First-principles data

A (100) film of Pd3In (about 8 Å thick ({110} on the underlying tetragonal axes), with Tl for the outermost In) was studied in DFT (PBEsol), where its average nearest-neighbor distance equals 2.732 angstrom, its distance between the outermost atomic planes equals 6.440 angstrom and its separation between a replacement atom and the closest atom in the rest of the thin film equals 2.778 angstrom. Within PET-OMat-S (machine-learned potential), WSiC2 (space group P3m1, no. 156) is found to have a cell volume per atom of 11.7 Å³ per atom. ScHfZr2N (space group Cmc2_1, no. 36) was studied in DFT (PBEsol), where its cell volume per atom equals 18.4 Å³ per atom. A 2D sheet of ordered SnS1.5Se0.5 (space group Pm, no. 6) (1 layer) was studied in PBE+D3, where its calculated smallest direct gap equals 1.147 eV. Within rev-vdW-DF2, a sheet of Mo2S3Se (space group Cm) (1 layer) is found to have a ΔEf of -0.88 eV atom⁻¹. Within PET-OMAD-S (machine-learned potential), a neutral N interstitial in HfVN2 (space group P3m1) (under +2.4% of biaxial strain in the (0001) plane, 36-atom cell, from the pure elements) is found to have a formation enthalpy of 2.73 eV. Within DFT (PBE), the GaAlInP3(11-20) surface (space group P3m1, no. 156) (7.9 Å film) (remark: doubtful: it includes the strain energy of another functional's geometry) is found to have a specific surface energy of 0.68 J/m². Ta2C (space group R-3m) was studied in DFT (PBEsol), where its lattice constant a equals 3.095 angstrom, its lattice constant c equals 14.86 angstrom, its ρ_calc equals 15.11 g/cc, its average nearest-neighbor distance equals 2.165 angstrom and its shortest interatomic distance equals 2.165 angstrom. When Ta2C (P-3m1) is measured, the density is 15.2 g/cm³.